[r2SCAN+U] triclinic AgNi2F6 [P-1]: Curie temperature = 71 K, mean-field ordering temperature = 138 K, asymptotic Curie temperature = -80 K, spin wave (SW) bandwidth WSW = 122 meV, quadratic spin-wave dispersion coefficient = 57 meV Å², Aex = 0.74 pJ/m
[r2SCAN meta-GGA] Hf4Mn3Ru [P4/mmm]: principal EFG component Vzz at the Ru site = -1.52 ×10²¹ V/m², asymmetry parameter of the electric field gradient at Ru = 0.00, absolute value of the nuclear quadrupole coupling constant of ruthenium = 16.9 MHz, highest Ru NQR frequency = 5.06 MHz
[r2SCAN+rVV10] orthorhombic Ba3TeO4Br2 [Amm2]: average electron effective mass = 1.40 m0
[r2SCAN meta-GGA] monoclinic Sc2Ir2Zn [C2/c]: principal EFG component Vzz at the Sc site = 4.47 ×10²¹ V/m², asymmetry parameter of the electric field gradient at Sc = 0.53, absolute value of the nuclear quadrupole coupling constant of scandium = 23.8 MHz, highest Sc NQR frequency = 4.95 MHz, principal EFG component Vzz at the Zn site = -9.48 ×10²¹ V/m², asymmetry parameter of the electric field gradient at Zn = 0.17
[r2SCAN+U+rVV10] rhombohedral Tl2NiMn2O6 [R-3]: average electron effective mass = 1.00 m0
[r2SCAN meta-GGA] monoclinic CaY2PtO6 [P21/c]: C44 = 60.8 GPa, C55 = 37.5 GPa, C66 = 88.6 GPa, C15 = 8.2 GPa, C25 = 26.8 GPa, C35 = 5.0 GPa
[r2SCAN meta-GGA] hexagonal Sc [P63/mmc]: formation energy per atom = 0.03 eV per atom
[r2SCAN meta-GGA] Y5Ni2Sn [I4/mcm]: distance between nearest nickel atoms = 2.77 Å, nearest-neighbour bond length d(Y–Ni) = 2.87 Å, nearest-neighbour bond length d(Y–Sn) = 3.27 Å
[HSE06 hybrid DFT] orthorhombic Cs2PtTe2 [Immm]: calculated minimum direct band gap = 2.34 eV, calculated band-gap energy (incl. SOC) = 1.75 eV, calculated minimum direct band gap with spin-orbit coupling = 2.30 eV
[r2SCAN meta-GGA] Ga2GeSe [I-42d]: pressure derivative of the band gap = 109 meV/GPa, calculated volume deformation potential of the band gap aV = -6.48 eV, calculated volume deformation potential of the minimum direct band gap = -6.48 eV, B = 59.7 GPa
[r2SCAN+rVV10] monoclinic Ba6S5I [C2/m]: mean atomic volume = 33.8 Å³/atom
[r2SCAN meta-GGA] Sc4GeAsSe2 [P2/m]: formation energy per atom = -1.61 eV per atom
[r2SCAN meta-GGA] TaPd4Cu3 [I4/mmm]: density of states at the Fermi level = 0.46 per eV per atom
[r2SCAN meta-GGA] Hf2NiPdCu2Ga2 [P-4m2]: absorption cross section per unit volume of a small sphere in water from 400 to 700 nm = 14 μm²/μm³, absorption cross section per unit volume of a small sphere in water from 700 to 1350 nm = 5.1 μm²/μm³
[r2SCAN meta-GGA] tetragonal LaY2Au2 [P4/mbm]: DOS at the Fermi level (SOC included) = 1.01 per eV per atom
[r2SCAN meta-GGA] rhombohedral Hf2N [R-3m]: formation energy per atom = -1.26 eV per atom